Calculated properties

Crystal  Symmetry  Case  Method  Remark  ΔH_f [eV per atom]
ZrPt3Se8  -  2D sheet  PET-MAD-S 1.6 (machine-learned potential)  -  -0.63
MgCd2Zn2HgO6  Cm  -  DFT (r2SCAN)  doubtful: it includes the strain energy of another functional's geometry  -1.44